Computed values

- clean silicon (100) with p(2×2) buckled dimers versus amorphous HfO2 with OH groups at a density of 6.7 nm⁻², initial uptake of SiH3Cl with no inhibitor, precursor pressure of 10 Pa: transition-state theory on HSE06-D3(BJ)//r2SCAN+rVV10 (no better than guessing on published processes) (remark: r2SCAN+rVV10 missed its lab check on sticking probabilities; first steps on ideal surfaces, not a film's selectivity; one patch of a glass that a learned potential made; the limits are for a further step that takes 1 s or no time; this approach missed its lab check on selectivity; uptake on HfO2 may be too low) lower limit of log₁₀[r_uptake(bare Si)/r_uptake(HfO2)] at 400 °C -0.3, lower limit of log₁₀[r_uptake(bare Si)/r_uptake(HfO2)] at 500 °C -0.3, lower limit of log₁₀[r_uptake(bare Si)/r_uptake(HfO2)] at 600 °C -0.8, upper limit on the base-10 logarithm of the ratio of precursor uptake rates on bare silicon versus HfO2 at 400 °C 4.6, upper limit on the base-10 logarithm of the ratio of precursor uptake rates on bare silicon versus HfO2 at 500 °C 4.7, upper limit on the base-10 logarithm of the ratio of precursor uptake rates on bare silicon versus HfO2 at 600 °C 3.7